DFT results

Within r2SCAN+rVV10, MoO2Cl2 adsorbed on aminated monoclinic HfO2 (001) with surface densities of 3.8 bridging NH2 and 3.8 bridging OH per nm² (coverage 0.95 per nm², intact) (remark: not checked against measurements; the surface is metastable, as it has a lower form) is found to have an E_slab+ads − E_slab − E_ads,free of -1.93 eV.
Within ωB97M-V//r2SCAN+rVV10, the H2Se/anatase TiO2(101) adsorption system with a bare substrate (coverage 0.86 per nm², intact) (remark: not checked against measurements) is found to have an E_slab+ads − E_slab − E_ads,free of -0.68 eV.
Within ωB97M-V//r2SCAN+rVV10, AlCl3 adsorbed on α-quartz SiO2(0001) with 9.7 F per nm² (coverage 0.70 per nm², intact) (remark: not checked against measurements; counts from the monomer, though the vapour can be largely dimers) is found to have an E_slab+ads − E_slab − E_ads,free of -0.68 eV.
Within ωB97M-V//r2SCAN+rVV10, As(OEt)3 adsorbed on hydroxylated α-Al2O3(0001), with 15.3 bridging OH per nm² (coverage 0.73 per nm², intact) (remark: not checked against measurements) is found to have an E_slab+ads − E_slab − E_ads,free of -1.17 eV.
Mo(N(CH3)2)4 adsorbed on Mo(321) was studied in r2SCAN+rVV10//rev-vdW-DF2 (remark: the same calculation in rev-vdW-DF2 missed its lab check; some starts fell apart, so it may be short-lived), where its chemisorption or physisorption energy (negative if bound) equals -4.80 eV and its reaction energy to form it from solid molybdenum and gaseous CH4, NH3 and H2 equals 5.44 eV.
Within RPA+rSE@PBEsol//r2SCAN+rVV10, SiMe3(OMe) adsorbed on Si(100)-(2×1), with one OH and one H on each dimer, and every OH on the same side of the row (coverage 0.85 per nm², intact) (remark: not checked against measurements) is found to have an E_slab+ads − E_slab − E_ads,free of -0.71 eV.
C2H4 on O-terminated TiN(111), with 1 ML O in the next-layer N sites and 1/3 of the O atoms capped by H (coverage 1.08 per nm², intact) was studied in rev-vdW-DF2 (remark: not checked against measurements; an idealized termination), where its E_slab+ads − E_slab − E_ads,free equals -0.36 eV.
Within rev-vdW-DF2, F atom adsorbed on Ru(0001) at an I precoverage of 5.9 nm⁻² (1.02 nm² cell) (remark: this method missed its lab check on clean surfaces) is found to have a chemisorption or physisorption energy (negative if bound) of -4.33 eV and a change in adsorption energy relative to the clean surface (positive = weaker binding) of -0.05 eV.
Within rev-vdW-DF2//r2SCAN+rVV10, MeSH adsorbed on amorphous Si2N2O with 1.7 NH2, 3.4 OH and 3.4 NH per nm² (coverage 0.85 per nm², intact) (remark: not checked against measurements; one small patch, and a learned potential made the glass; the surface is metastable, as it has a lower form) is found to have an E_slab+ads − E_slab − E_ads,free of -0.51 eV.
atomic F adsorbed on Si-terminated tetragonal MoSi2(112) precovered with 9.7 F per nm² (1.24 nm² cell) was studied in RPBE//rev-vdW-DF2 (remark: the same calculation in rev-vdW-DF2 missed its lab check on clean surfaces; the surface itself rearranges; may include a further rebuilding of the surface), where its chemisorption or physisorption energy (negative if bound) equals -4.15 eV and its change in adsorption energy relative to the clean surface (positive = weaker binding) equals 1.07 eV.
Within rev-vdW-DF2, TiCl4 adsorbed on bare Ni(111) (coverage 1.20 per nm², intact) (remark: the same calculation in r2SCAN+rVV10 missed its lab check; at best metastable, as a reacted form is lower in r2SCAN+rVV10) is found to have an E_slab+ads − E_slab − E_ads,free of -2.05 eV.
SiCl2F2 adsorbed on δ-Ni2Si(100) (b < a < c setting) with Ni termination was studied in r2SCAN+rVV10//rev-vdW-DF2 (remark: the same calculation in rev-vdW-DF2 missed its lab check), where its chemisorption or physisorption energy (negative if bound) equals -0.96 eV and its reaction energy of formation from gaseous HF, SiH4, HCl and H2 equals -5.38 eV.
CoCp2 adsorbed on β-Si3N4(0001) with 6.0 OH and 6.0 NH per nm² (coverage 0.67 per nm², intact) was studied in rev-vdW-DF2//r2SCAN+rVV10 (remark: not checked against measurements; the surface is metastable, as it has a lower form), where its E_slab+ads − E_slab − E_ads,free equals -0.50 eV.
SiMe2(NMe2)2 adsorbed on Si0.5Ge0.5(100)-(2×1), with one Cl on each dimer atom (coverage 0.82 per nm², intact) was studied in HSE06-D3//r2SCAN+rVV10 (remark: not checked against measurements; the gap nearly closes, so it's sensitive to the cell and method; one random arrangement of the alloy), where its E_slab+ads − E_slab − E_ads,free equals -0.50 eV.